Simulation summary

1. C<sub>12</sub>H<sub>30</sub>N<sub>8</sub>O<sub>6</sub>Pt in P-1: r2SCAN+rVV10 nearest neighbours (O–H) 0.97 Å, nearest neighbours (N–H) 1.02 Å, nearest neighbours (C–H) 1.08 Å, nearest neighbours (C–O) 1.26 Å, nearest neighbours (C–N) 1.31 Å, nearest neighbours (Pt–N) 2.00 Å
2. BaMnCl6 in C2/c: r2SCAN+U+rVV10 nearest neighbours (Mn–Cl) 2.28 Å, nearest neighbours (Ba–Cl) 3.16 Å